Computed values

Formula & Space group & System & Functional & Remark & Formation energy [eV/atom] \\
\hline
rhombohedral GeSbSe$_3$ & R$\bar{3}$ & - & rev-vdW-DF2 & - & -0.25 \\
triclinic In$_5$SnSbAs$_2$Te & P1 & - & GGA-PBEsol & - & -0.12 \\
hexagonal Ti$_4$GaC$_2$S & P$\bar{6}$m2 & - & r2SCAN+D3(BJ)-ATM & - & -1.20 \\
orthorhombic TaMoTe$_4$ & Pmn2$_1$ & - & HSE06+D3(BJ) & doubtful: it includes the strain energy of another functional's geometry & -0.37 \\
monoclinic RbTl$_2$Tb$_3$S$_6$ & C2/m & - & GGA-PBEsol & - & -1.62 \\
monoclinic Ga$_3$SiCP$_2$N & Pm & - & MS-B86bl & - & -0.11 \\
Ti10Mn8FeRu & I4/mmm & - & PET-OMat-S (machine-learned potential) & - & -0.35 \\
HfTiZr6Pd4 & I4mm & - & DFT-LDA & doubtful: it includes the strain energy of another functional's geometry & -0.47 \\
rhombohedral Sc$_3$HfPd$_4$ & R$\bar{3}$m & - & SevenNet-0 (machine-learned potential) & - & -0.84 \\
rhombohedral Ta$_2$Mo$_3$Fe & R$\bar{3}$m & - & GGA-PBEsol & - & 0.01 \\
rhombohedral Sr$_2$TeBr$_2$ & R$\bar{3}$m & free-standing 2D crystal, 1-layer-thick film & optB88-vdW & - & -2.15 \\
monoclinic Pt$_3$SSe$_3$Te$_2$ & Cm & - & SG4 & doubtful: it includes the strain energy of another functional's geometry & -0.38 \\
tetragonal ordered W$_{1.5}$Mo$_{0.5}$Cr & P4/mmm & - & r2SCAN+rVV10 & - & 0.12 \\
Mg2Zn2Te3Se & Pm & - & GGA-PBEsol & - & -0.67 \\
hexagonal SrCuP & P$\bar{6}$m2 & - & r2SCAN-L & doubtful: it includes the strain energy of another functional's geometry & -0.89 \\
rhombohedral K$_3$InF$_4$ & R3m & - & GGA-PBEsol & - & -2.43 \\
trigonal HfZr$_2$S$_6$ & P$\bar{3}$1m & - & DFT-LDA & doubtful: it includes the strain energy of another functional's geometry & -1.69 \\
monoclinic In$_3$Bi$_3$Te$_5$Se & Cm & - & r2SCAN meta-GGA & - & -0.27 \\
monoclinic Al$_3$TeSe$_3$ & Pm & - & r2SCAN+D3(BJ) & doubtful: it includes the strain energy of another functional's geometry & -0.69 \\
tetragonal ordered Ba$_{0.75}$Ca$_{0.25}$ & P4/mmm & - & HSE06 hybrid DFT & doubtful: it includes the strain energy of another functional's geometry & 0.02 \\
tetragonal Y$_2$HfGa$_2$ & P4/mbm & - & HSE06 hybrid DFT & doubtful: it includes the strain energy of another functional's geometry & -0.54 \\
trigonal MgAu$_2$AgAl$_2$ & P$\bar{3}$m1 & - & DFT-LDA & doubtful: it includes the strain energy of another functional's geometry & -0.44 \\
monoclinic SnSbTe$_3$ & P2$_1$/m & - & HSE06 hybrid DFT & doubtful: it includes the strain energy of another functional's geometry & -0.15 \\
B20 chromium monogermanide & - & - & DFT-LDA & doubtful: it includes the strain energy of another functional's geometry & -0.04 \\